{"compound": "ordered Ta₀.₅Nb₀.₅C(110) surface", "space_group": "No. 123", "system": "8.9 Å thick layer", "method": "GGA-PBEsol", "mean nearest-neighbour (NN) spacing [Å]": 2.128, "separation of the film's two opposite outermost atomic planes [Å]": 6.777, "separation of the closest pair of atoms [Å]": 2.033}